Computed values

clean (100) surface of TiN, tris(cyclopentadienyl)lanthanum adsorbed, 1.16 nm² surface unit cell / r2SCAN+rVV10 (remark: not checked against measurements) / adsorption energy of the intact molecule, negative when bound: -1.31 eV
amorphous HfO₂ surface with an OH density of 6.7 nm⁻², tris(methylcyclopentadienyl)yttrium adsorbed on a full inhibitor layer of butanethiol (bound by BuSH + OH* → C4H9S* + H2O; 3.3 per nm²), 1.19 nm² surface unit cell / ωB97M-V//r2SCAN+rVV10 (remark: not checked against measurements; crowded by its periodic images; one patch of a glass that a learned potential made) / adsorption energy of the intact molecule, negative when bound: -1.11 eV
clean (110) surface of tungsten, (cyclopentadienyl)tris(dimethylamido)hafnium adsorbed on a full inhibitor layer of (dimethylamino)dimethyl(octyl)silane (bound by SiMe2(nOct)(NMe2) → SiC11H26N* + CH3*; 1.3 per nm²), less one molecule per cell,, 1.48 nm² surface unit cell / rev-vdW-DF2//r2SCAN+rVV10 (remark: not checked against measurements; the inhibitors move aside, over an unknown barrier) / adsorption energy of the intact molecule, negative when bound: -1.80 eV
clean (111) surface of copper, TiBr4 adsorbed on a full inhibitor layer of aniline (bound by aniline → C6H6N* + ½ H2; 5.4 per nm²), 1.48 nm² surface unit cell / rev-vdW-DF2//r2SCAN+rVV10 (remark: not checked against measurements) / adsorption energy of the intact molecule, negative when bound: -0.39 eV
clean (0001) surface of ruthenium, tricarbonyl(trimethylenemethane)ruthenium adsorbed on a full inhibitor layer of 1,2-ethanedithiol (bound by ethanedithiol → C2H5S2* + ½ H2; 3.2 per nm²), less one molecule per cell,, 1.57 nm² surface unit cell / optB88-vdW//r2SCAN+rVV10 (remark: not checked against measurements; the inhibitors move aside, over an unknown barrier) / adsorption energy of the intact molecule, negative when bound: -2.42 eV